Within PBEsol+D3(BJ), monoclinic In2Ga2AlAs2P3 (Cm) (remark: doubtful: it includes the strain energy of another functional's geometry) is found to have a formation energy referenced to the Cm phases of In2Ga2AlP5 and In2Ga2AlAs5 of 3.467 meV/atom.